Simulation summary

r²SCAN+U run on La₂FeInO₆ in No. 12 finished: largest atomic magnetic moment = 4.00 μ_B, volume magnetization μ0M = 0.00 T, energy advantage of parallel spin alignment over the best alternative arrangement = -17 meV per magnetic atom